Formula & Space group & Case & Method & Mean nearest-neighbour distance [Å] & Mean Ti-site bond distance (CN = 6) [Å] \\
\hline
Rb2TiBr6 & I4/m & on the lattice of Rb2ZrBr6 & DFT (PBEsol) & 2.779 & 2.507 \\